Simulation summary

clean W(110), HfCl4 adsorbed on a full inhibitor layer of ethanethiol (bound by EtSH → C2H5S* + ½ H2; 6.1 per nm²), less one molecule per cell,, 1.48 nm² supercell, gas pressure 10 Pa by transition-state theory on optB88-vdW//r²SCAN+rVV10 (remark: not checked against measurements; it binds more strongly between the inhibitors; rates may be too high at low temperature; with estimated vibrations) → log10 of the equilibrium fractional coverage by the intact molecule, ignoring reactions (250 °C) -8.8
GaAs [F4̄3m, no. 216], antiphase boundary with (110) as its boundary plane, periodic faults 31 Å apart, after lateral sliding from ideal registry, at +3% strain along the plane normal, accounting for work done against the constant tensile load by HSE06 on r²SCAN geometries (remark: not checked against measurements) → calculated band gap narrowing 0.242 eV, valence band edge relative to the perfect crystal's 0.184 eV, conduction band edge relative to the perfect crystal's -0.058 eV, calculated band gap without the fault 1.016 eV
+2 charged peroxide defect (self-trapped holes) in amorphous InGaZnO₄, within a few Å of an O site at EV, initially d(O–Zn) = 1.91 Å and d(O–In) = 2.04, 2.10 Å by HSE06 hybrid DFT (remark: a learned potential made the glass; not checked against measurements, and a related check on crystals missed; a single hole may be bound too weakly; one site in one model) → effective correlation energy U -0.56 eV
Si(110)–SiO₂ interface, Si atom (bonded to 4 Si at 2.33 to 2.38 Å; 3.8 Å from the defect's centre; 8.5 Å into the Si from the interface) at a Si vacancy (charge -1; spin moment 1 μB; 6.7 Å into the Si from the interface) in a stack by PBEsol ΔSCF on HSE06 geometries (remark: atoms' shifts narrowly missed their lab check; one small model of the interface; the mean of any spin-split line; the frozen core made Si's shifts 12% too large in test molecules) → core-level Si 2p binding-energy shift (relative to the mean line inside the Si without the defect) -0.40 eV
gas-phase reaction BiH2(NEt2) → BiH + HNEt2 by ωB97M-V//PBE0-D3(BJ) in PySCF (remark: not checked against measurements; spin-orbit coupling is treated only roughly) → reaction enthalpy at 298 K -31.8 kJ/mol
GaN(101̄0)-supported Co_4 cluster (bare support), adsorption only, no surface reaction by rev-vdW-DF2 (remark: the same calculation in r2SCAN+rVV10 missed its lab check; the flat form isn't level) → energy of the heaped or upright form less the flat-lying form 0.35 eV
porous organosilicate glass (SiCOH) with two methyl groups to three Si (modelled as Si27C18O45H54), reaction Si-O + HF → Si-F + H-O of one molecule with one Si-O bond, at one 1.62 Å bond picked as typical, with the attacked Si bonded to 3 O and 1 C, and the leaving O to 2 Si at an angle of 139° to the bond by transition-state theory on r²SCAN+rVV10 (remark: not checked against measurements; the glass is a bond-switching model; the highest of 2 saddles; rough, as the saddle's unstable mode wasn't resolved; no tunnelling or back reaction) → log10 of the prefactor in s⁻¹ (including the zero-point term, 900 °C) 11.7
TiN(100) (clean surface), methanethiol adsorbed, cell footprint 1.16 nm² by r²SCAN+rVV10 (remark: not checked against measurements) → molecular adsorption energy (negative if bound) -0.80 eV
gas-phase dissociative ionization e⁻ + i-C3F7 → CF3CCF3⁺ (rearranged) + F + 2 e⁻, parent molecule: heptafluoroisopropyl radical by r²SCAN-D4//ωB97X-D3(BJ) (remark: not checked against measurements) → thermochemical threshold energy at 0 K 13.12 eV
pseudomorphic Rh film on the bare TiN(100) surface, overlayer coverage Θ = 1 monolayer by r²SCAN+rVV10 → work function 4.24 eV, shortest distance from the first layer to substrate N 1.96 Å, Bader charge per atom of the first layer -0.25 e, magnitude of the top layer's Hirshfeld spin moment per atom 0.00 μB, top layer's d-band centre relative to the Fermi level -1.73 eV
amorphous In-Ga-Zn oxide (In:Ga:Zn = 1:1:2), Ga atom (bonded to 4 O; 3.67 Å from the defect) at interstitial H (charge -1; as a hydroxyl; nearest metals Zn at 2.5 Å, Zn at 2.5 Å, Zn at 2.6 Å, Ga at 2.7 Å and In at 2.8 Å) by LAK on r²SCAN geometries (remark: such values missed their lab check; a learned potential made the glass; metals trap two of the electrons, and in HSE06 such forms are almost never as stable as charge +1; includes a lasting rearrangement of the glass) → quadrupole coupling C_Q of ⁷¹Ga -16.1 MHz
SiI₃OC(CH₃)(CHC(CH₃)(O)) surface species on Si-terminated CoSi₂(111) by r²SCAN+rVV10//rev-vdW-DF2 (remark: the same calculation in rev-vdW-DF2 missed its lab check; a lower, chelated state may have been missed) → adsorption energy (negative if bound) -1.74 eV, formation energy (against CH4(g), H2O(g), SiH4(g), HI(g) and H2(g)) 1.75 eV
tetragonal (P42/nmc) HfO2 with Gd on 6.25% of the cation sites, Si on 3.12% of the cation sites and compensating vacancies on 1.56% of the O sites, stress-free, one quasi-random Hf29Gd2SiO63 cell by r²SCAN+rVV10 (remark: not checked against measurements; the tetragonal cell is distorted, and is tetragonal only on average; the cell is held, and may deform if free; the atoms moved further after the cell was relaxed, which leaves some stress) → mean optical permittivity 4.66
OH-terminated m-HfO₂(1̄11) (terminal OH: 2.3 nm⁻², bridging OH: 2.3 nm⁻²), C atom (bonded to 2 O and C) of intact adsorbed EtCOOH, surface coverage 0.76 nm⁻² by r²SCAN on r²SCAN+rVV10 geometries (remark: at best metastable, as a reacted form is lower; less sure, as electrons probably drifted into a level that the hole pulls down) → Bader charge of C (with the core hole, counting its charge) 0.49 e, adsorbate's gain of Bader electrons with the core hole (which overstates the charge transfer) 0.27
single iridium adatom at the B-type step edge, with its triangular microfacet, on rhodium (111) by transition-state theory on r²SCAN+rVV10 with PBEsol's prefactor (remark: this method missed its lab check on barriers; the adatom is metastable, as it's lower once it enters or rearranges the surface; the slab's magnetism may be an artefact) → rate per path of hopping along the step's foot (25 °C) 0.014 s⁻¹, rate per path of hopping along the step's foot (100 °C) 8.9 s⁻¹, rate per path of hopping along the step's foot (250 °C) 15000 s⁻¹, rate per path of hopping along the step's foot (400 °C) 890000 s⁻¹
amorphous indium gallium zinc oxide with an atomic ratio of In:Ga:Zn = 2:1:3, O atom (neighbours Ga at 1.86 Å (which has 3 O), In at 2.14 Å (5 O), In at 2.16 Å (6 O); 2.9 Å from the defect) at an O vacancy (charge +1; the missing O was bonded to 1 In, 1 Ga and 2 Zn; nearest metals Ga at 1.8 Å, Zn at 2.2 Å, Zn at 2.3 Å, In at 2.5 Å and Zn at 3.5 Å) by r2SCAN meta-GGA (remark: a learned potential made the glass; this form is never the stable one in HSE06) → net s spin on the atom (in its PAW sphere) 0.004 electrons, net p spin on the atom (in its PAW sphere) 0.040 electrons
substrate-free ZrO₂ film 8 cation layers thick, cut parallel to the (011) plane of the antipolar Pbca crystal, Miller indices referred to a 10.1 × 5.3 × 5.1 Å cell, clean surface by r²SCAN+rVV10 (remark: not checked against measurements) → mean bond length in cation layer 1 (counted from the surface, mean of both faces) 2.047 Å, mean bond length in cation layer 2 (counted from the surface, mean of both faces) 2.146 Å, mean bond length in cation layer 3 (counted from the surface, mean of both faces) 2.156 Å, mean bond length in cation layer 4 (counted from the surface, mean of both faces) 2.152 Å
GaI₂⁻ + I dissociation channel of electron attachment to an isolated GaI₃ molecule by r²SCAN-D4//ωB97X-D3(BJ) (remark: not checked against measurements) → thermochemical threshold energy at 0 K -0.29 eV
amorphous Si3N4 with 4.3 NH2 and 4.3 NH per nm², O atom (in C6MoO6; bonded to C, and to Si of the surface) of reacted Mo(CO)6 (turned into C6H2MoNO6 (with NH2 from the slab, on Si)), coverage 0.86 per nm² by PBEsol ΔSCF on r²SCAN+rVV10 geometries (remark: not checked against measurements; one small patch, and a learned potential made the glass; the surface is metastable, as it has a lower form; other products may be lower) → core-level O 1s binding-energy shift (relative to O bonded to C in gaseous hexacarbonylmolybdenum) -3.21 eV
N on O's site with added F near the interface of amorphous Al2O3 on amorphous InGaZnO4, 2.5 Å into the amorphous InGaZnO4 from interface 1 by r2SCAN meta-GGA (remark: one site in one model; not checked against measurements) → binding energy (positive if bound) relative to a free F atom (charge 0 before and after) 3.23 eV
TaIr [Pmma, no. 51], r²SCAN geometry, b < c < a setting by r²SCAN with spin–orbit coupling → ballistic conductance per area (across the (001) plane) 0.687 ×10¹⁵ S/m², ballistic conductance per area (across the (100) plane) 0.532 ×10¹⁵ S/m², ballistic conductance per area (across the (010) plane) 0.953 ×10¹⁵ S/m², ballistic conductance per area (across the (110) plane) 0.950 ×10¹⁵ S/m², ballistic conductance per area (across the (101) plane) 0.678 ×10¹⁵ S/m², ballistic conductance per area (across the (011) plane) 0.945 ×10¹⁵ S/m²
a Ga dangling bond (backed by three N) near the interface of SiO2 on the polar faces of GaN, 0.7 Å into the GaN from interface 1, the Ga face, (0001), of GaN against SiO2, total charge 0, reaction: Ga-H + HF → Ga-F + H2 by RPBE (remark: one path at one site in one model; the H2 is bound to the site; an end point may not be fully relaxed; not checked against measurements) → energy of the initial state relative to the neutral passivated site alone and HF in the gas 0.26 eV, reaction energy from separated reactants to separated products -0.36 eV
amorphous TiO₂ with 4.1 OH per 100 Å² of surface, reaction O-[C4H12NSi]* + MoO2Cl2 → O-MoOCl2(O[C4H12NSi])* at a full inhibitor layer of bis(dimethylamino)dimethylsilane (bound by SiMe2(NMe2)2 + H* → SiC4H12N* + C2H7N; 2.0 per nm²), less one molecule per cell,, 1.46 nm² supercell, gas pressure 10 Pa by transition-state theory on HSE06-D3(BJ)//r²SCAN+rVV10 (remark: not checked against measurements; one patch of a glass that a learned potential made; the product can fall back, so it assumes a further step that takes 1 s; with estimated vibrations) → log10 of the net rate per site in s⁻¹, ignoring competing reactions (250 °C) -2.7, log10 of the net rate per site in s⁻¹, ignoring competing reactions (400 °C) -5.3, log10 of the net rate per site in s⁻¹, ignoring competing reactions (550 °C) -7.0
thermal ALD of RuAl on Al-terminated RuAl(100) from Ru(acac)2(CO)2, then Al(C2H5)3, doses: 10 Pa for 2 s then 100 Pa for 10 s, with 5 s purges, acac: acetylacetonate by a mean-field microkinetic model on optB88-vdW//rev-vdW-DF2 (worse than guessing on published processes) (remark: this model missed its lab check; the model has no sink for the precursor's carbon, so any that stays limits growth; the cycles deposit an excess of the co-reactant's metal, off the film's composition, with solid Al2O3 favoured; the co-reactant alone keeps depositing its own metal) → net Al growth per cycle (400 °C) 240 atoms/nm², net Ru growth per cycle (400 °C) 0.16 atoms/nm²
the aqueous cleavage of the Ga-O bond of Ga(OH)2(H2O)-OGa(OH)2(H2O) (a cluster model of Ga2O3) by HF2⁻, 3 further explicit waters, etchant at 1 mol/L, a path on which the metal first binds the new group by ωB97M-V/SMD//B3LYP-D4 (remark: this method missed its lab check; rough, as its top isn't a saddle; the metal has fewer neighbors than in many solids, so may react far more easily than its film; the metal may hold too few waters; ωB97M-V's barriers on metals are below measured ones; forms with a further bridge, which can be much lower, were left out) → gas-phase electronic part of the Gibbs energy barrier at 25 °C 19.7 kJ/mol, continuum solvation part of the Gibbs energy barrier at 25 °C 4.9 kJ/mol, zero-point part of the Gibbs energy barrier at 25 °C -2.1 kJ/mol, thermal enthalpy part of the Gibbs energy barrier at 25 °C -0.4 kJ/mol, entropic (-TΔS) part of the Gibbs energy barrier at 25 °C -0.6 kJ/mol
bare (100)-oriented Si surface reconstructed into a p(2×2) pattern of tilted dimers, reaction Ge2H6 → GeH3* + GeH3*, cell footprint 1.18 nm² by r²SCAN+rVV10 (remark: this method missed its lab check on barriers; a lower path may exist) → activation barrier (from the adsorbed state) 0.71 eV, transition-state energy (relative to the separated reactants) 0.00 eV
gas-phase dissociative electron attachment e⁻ + AlMe2(NH3) → AlMe2⁻ + NH3 by B2GP-PLYP-D3(BJ)//ωB97X-D3(BJ) (remark: not checked against measurements) → thermochemical threshold energy at 0 K 0.01 eV
Hf₀.₅Zr₀.₅O₂ in the polar orthorhombic Pca2_1 structure with Gd replacing 6.25% and Ge replacing 3.12% of the cations, charge-balanced by vacancies on 1.56% of the O sites, no applied stress, Zr₁₅Hf₁₄Gd₂GeO₆₃ quasirandom supercell (one configuration), homogeneous reversal via polar-spacer layer interchange by DFT-LDA (remark: not checked against measurements) → switching barrier 38.3 meV per formula unit, energy of the reversed state relative to the start, with the dopants left in place 23.9 meV per formula unit, spontaneous polarization (half the charge switched along c) 48.5 μC/cm²
amorphous indium gallium zinc oxide with an atomic ratio of In:Ga:Zn = 5:1:3, O atom (bonded to 1 In, 1 Ga and 2 Zn at 1.90 to 2.35 Å), non-defective cell, melt-quench realization 1 by r²SCAN with semicore states (remark: such values missed their lab check; a learned potential made the glass) → quadrupole coupling C_Q of ¹⁷O -1.98 MHz
ordered Sc₀.₁₂₅Al₀.₈₇₅N [Cm, no. 8], Fe dopant on an Al site, ordered compound, not a random alloy, Wyckoff site 2a, 4 × N at d_avg = 1.91 Å by HSE06 hybrid DFT (remark: this method missed its lab check on levels) → zero phonon line (hole capture at charge -1) 3.19 eV, relaxation energy (hole capture at charge -1) 0.71 eV, mean phonon energy (hole capture at charge -1) 78 meV, lower bound on the Huang Rhys factor (hole capture at charge -1) 9.1, classical barrier to nonradiative capture (hole capture at charge -1) 2.15 eV, emission peak if radiative (hole capture at charge -1) 2.48 eV
clean Ru(0001), TiCl4 adsorbed on a full inhibitor layer of acetic acid (bound by AcOH → C2H3O2* + ½ H2; 7.6 per nm²), less one molecule per cell,, 1.57 nm² supercell, gas pressure 10 Pa by transition-state theory on rev-vdW-DF2//r²SCAN+rVV10 (remark: not checked against measurements; with estimated vibrations) → log10 of the equilibrium fractional coverage by the intact molecule, ignoring reactions (250 °C) -7.4
the second transition state in the aqueous cleavage of the Ge-Si bond of Ge(OH)2F-SiH3 (a cluster model of SiGe) by HF, 3 further explicit waters, etchant at 1 mol/L, associative path; at this point: Ge-Si breaks and H transfer by B3LYP-D4/C-PCM → Ge-Si distance (bond to the leaving group) 2.660 Å, magnitude of the imaginary frequency 1185 cm-1